Computed values

crystal & symmetry & case & theory & remark & isotropic ²⁷Al HFCC [MHz] & b(²⁷Al) = (A$_{∥}$ − A$_{iso}$)/2 [MHz] \\
\hline
wurtzite AlN & P6$_{3}$mc & Fe$_\text{Al}$ defect, charge -1, spin 2, about Cs symmetry, nucleus: Al with 4 N at 1.84 to 1.91 Å, 3.1 Å from the atom with the most spin, mean of 2 alike & r²SCAN on HSE06 geometries & the isotropic part lacks core polarization & 3.55 & 0.63 \\